Formula  Theory  Remark  Thermochemical onset at 0 K [eV]
gas-phase ion-pair formation e⁻ + MnCpF → MnF⁺ + Cp⁻ + e⁻  ωB97M-V//ωB97X-D3(BJ)  not checked against measurements  9.49